GaAl2B2N5 (Cm, No. 8), under uniaxial strain of +2% in the [001] direction, other dimensions fixed
functional: PBEsol
E(ε) − E(0): 4.510 meV per atom
uniaxial stress (tension positive): 8.595 GPa

rock-salt ZrN
functional: PBE
density of electronic states g(E) within roughly 0.2 eV on either side of the Fermi level: 0.331 states/eV per atom
mean carrier speed at the Fermi energy: 10.23 10⁵ m/s

W2Mo2Te5SSe2 (Cm), -2.4% biaxial strain in the (100) plane
functional: r²SCAN+rVV10
d_max from Te to its first coordination shell: 2.716 Å
relative change in the (100) interplanar spacing: 1.258 %

Sn3PtSe8 (tin platinum selenide) (P-3m1, No. 164)
functional: r²SCAN+rVV10
formation enthalpy: -0.44 eV per atom